First-principles data

| Compound | Space group | Case | Functional | Conduction-band effective mass [m_e] |
|---|---|---|---|---|
| HfPt2S2Se4 | C2/m | two-dimensional structure, number of layers: 1 | rev-vdW-DF2 | 0.65 |